Calculated properties

| formula | symmetry | system | method | remark | work function [eV] |
|---|---|---|---|---|---|
| Rh5ZrSc4 | #123 | (110) surface plane, 4.5 Å thin film | DFT-HSE06 | doubtful | 3.79 |